{"compound": "bare Ru(0001) surface", "system": "reaction HfCp(NMe2)3 → C11H22HfN3* + H* (by C-H scission; HfCp(NMe2)3 = (cyclopentadienyl)tris(dimethylamido)hafnium) at a full inhibitor layer of benzenethiol (bound by PhSH → C6H5* + S* + ½ H2; 1.9 per nm²), 1.57 nm² surface unit cell", "method": "rev-vdW-DF2//r2SCAN+rVV10", "remark": "not checked against measurements; the inhibitors move aside, over an unknown barrier", "transition-state energy (relative to the separated reactants) [eV]": 1.32, "activation barrier (from the adsorbed state) [eV]": 2.13, "shift of the transition-state energy by the inhibitor (inhibited less uninhibited surface, each at its best site) [eV]": 3.66}
{"compound": "rutile TiO2 with 1 Ti replaced by Al and 1 interstitial hydrogen in a supercell of 8 formula units", "system": "lowest-energy configuration sampled, (110) thin film at +2% biaxial epitaxial strain, space group P1, axes referred to ideal rutile with a ≤ b", "method": "PBEsol", "remark": "the same calculation in r2SCAN+rVV10 missed its lab check; the cell is polar, so this may be a frozen ferroelectric's response; r2SCAN+rVV10 missed a lab check of how strain shifts anatase's soft mode; undoped rutile TiO2 comes out much too soft", "soft-mode frequency along a [cm-1]": 77, "soft-mode frequency along b [cm-1]": 65, "soft-mode frequency along c [cm-1]": 65, "soft-mode share of the ionic permittivity along a": 0.41, "soft-mode share of the ionic permittivity along b": 0.38, "soft-mode share of the ionic permittivity along c": 0.11}
{"compound": "the gas-phase reaction Ta(tBu)Cl4 → TaCl4 + tBu", "method": "ωB97M(2)//PBE0-D3(BJ)", "bond dissociation enthalpy at 298 K [kJ/mol]": 191.6}
{"compound": "vacancy-compensated In-doped Pca2₁ ZrO2, In on 12.5% of cation sites and vacancies on 3.12% of O sites", "system": "fully relaxed (zero stress), one Zr28In4O62 SQS realization, single ferroelectric domain, Voigt axes 1 ∥ long lattice vector and 3 ∥ P counted from fluorite", "method": "HSE06", "remark": "not checked against measurements", "elastic constant C44 [GPa]": 76, "elastic constant C55 [GPa]": 52, "elastic constant C66 [GPa]": 91}
{"compound": "SiH2 adsorbed on a bare NiSi(010) slab, Pnma convention with the shortest lattice constant along b", "system": "coverage 0.89 per nm², reacted: split into SiH (on Ni and Si) and H (on Ni), 1 Si-H bond opened", "method": "r2SCAN+rVV10", "remark": "not checked against measurements; the thin slab distorts; the surface is metastable, as it has a lower form; other products may be lower", "reactive adsorption energy from the gas (negative if exothermic) [eV]": -4.55}
{"compound": "defective CaTiO3 in the perovskite structure with 1 O vacancy and 2 Ti-site Al per 8 f.u.", "system": "zero-stress geometry in P1, lowest-energy atomic arrangement found, axes chosen so that apc ≤ bpc ≤ cpc", "method": "PBEsol", "remark": "not checked against measurements", "lattice constant a [Å]": 3.764, "lattice constant b [Å]": 3.776, "lattice constant c [Å]": 3.808, "volume per formula unit [Å³]": 54.12, "mean bond angle at the anions that join octahedra [degrees]": 155.2, "largest deviation of a cell angle from 90° [degrees]": 0.7}
{"compound": "amorphous InGaZnO4", "system": "O atom (neighbours Zn at 1.95 Å (which has 4 O), Ga at 1.96 Å (5 O), Zn at 2.05 Å (5 O), In at 2.13 Å (5 O); 2.54 Å from the defect) at interstitial H (charge -1; as H on metal; nearest metals Zn at 1.7 Å, In at 1.8 Å, Ga at 2.9 Å, Zn at 3.0 Å and In at 3.2 Å)", "method": "HSE06 on r2SCAN geometries", "remark": "such values missed their lab check; a learned potential made the glass; usually not the lowest form at this charge; includes a lasting rearrangement of the glass", "quadrupole coupling C_Q of ¹⁷O [MHz]": 2.10, "field-gradient asymmetry η": 0.51}
{"compound": "bare MgO(100)", "system": "ligand transfer O* + Hhfac → O-H* + hfac*, which hands hfac to a top Mg atom (originally bonded to 5 O), 1.41 nm² cell", "method": "r2SCAN+rVV10", "remark": "not checked against measurements; no saddle was found", "activation barrier (from the start of the path) [eV]": 0.00}
{"compound": "arsenic triselenide", "space_group": "C2/m", "system": "Hf_As, 4i site, CN = 6 (Se), d_avg = 2.68 Å, optimal growth limit for incorporation, with μ_Hf − μ_Hf(elemental) = -4.22 eV and μ_As − μ_As(elemental) = 0 eV", "method": "r2SCAN+rVV10 with HSE06 band edges", "remark": "not checked against measurements", "formation energy with Fermi level at valence band top (charge +1) [eV]": -0.15, "formation energy with Fermi level at valence band top (charge -1) [eV]": 1.44, "formation energy with Fermi level in mid gap [eV]": 0.38}
{"compound": "clean AlN(10-10)", "system": "surface Al atom (bonded to 3 N, and to F of the adsorbate; 0.1 Å below the adsorbate-free surface's top heavy atom; one of 2 alike) beside reacted SiF4 (split into F3Si (on Al and N) and F (on Al)), adsorption density 1.08 nm⁻²", "method": "r2SCAN+rVV10", "remark": "other products may be lower", "shortest bond length Al-N [Å]": 1.77, "longest bond length Al-N [Å]": 1.88, "bond length Al-F (to the adsorbate) [Å]": 1.91}
{"compound": "gaseous RuOI2⁺", "system": "doublet, cation of: diiodooxoruthenium", "method": "ωB97M-V//ωB97X-D3(BJ)", "electronic energy of the quartet relative to the doublet [eV]": 0.29}
{"compound": "gaseous HfCl3(NiPr2)", "system": "name: trichloro(diisopropylamido)hafnium", "method": "binary-encounter-Bethe (BEB) theory on Hartree-Fock orbitals with an ωB97M-V threshold", "remark": "not checked against measurements; Hartree-Fock's electronic state may differ from DFT's", "total electron-impact ionization cross section at 10 eV [Å²]": 0.190, "total electron-impact ionization cross section at 12 eV [Å²]": 0.496, "total electron-impact ionization cross section at 15 eV [Å²]": 2.69, "total electron-impact ionization cross section at 20 eV [Å²]": 9.47, "total electron-impact ionization cross section at 30 eV [Å²]": 19.2, "total electron-impact ionization cross section at 50 eV [Å²]": 27.5}
{"compound": "dehydrated amorphous SiO2 with strained, exposed Si sites and 1.4 free OH/nm²", "system": "O atom (bonded to C and Si, and to Si of the surface) of intact adsorbed SiMe3(OMe), adsorption density 0.69 nm⁻²", "method": "PBEsol ΔSCF on r2SCAN+rVV10 geometries", "remark": "its lab check passed, but had no case like this; one small patch, and a learned potential made the glass; the surface is metastable, as it has a lower form", "core-level O 1s binding energy (from the vacuum level of the adsorbate-free surface, calibrated to one measured line) [eV]": 540.07, "core-level O 1s binding-energy shift (relative to the substrate's own line) [eV]": 1.90}
{"compound": "gas-phase DEA channel CHF2OCH3 + e⁻ → CH3OCF2⁻ (rearranged) + H", "system": "parent molecule: difluoromethyl methyl ether", "method": "B2GP-PLYP-D3(BJ)//ωB97X-D3(BJ)", "remark": "not checked against measurements", "thermochemical threshold energy at 0 K [eV]": 0.43}
{"compound": "gas-phase DI channel e⁻ + IrF3Cl → 2e⁻ + IrF2Cl⁺ + F", "method": "B2GP-PLYP-D3(BJ)//ωB97X-D3(BJ)", "remark": "not checked against measurements; a ground state's spin is unsure", "thermochemical threshold energy at 0 K [eV]": 13.74}
{"compound": "the gas-phase dissociation BMe(OiPr)⁺ → BMe + OiPr⁺ (rearranged)", "method": "ωB97M-V//ωB97X-D3(BJ)", "remark": "not checked against measurements", "dissociation energy at 0 K [eV]": 4.90}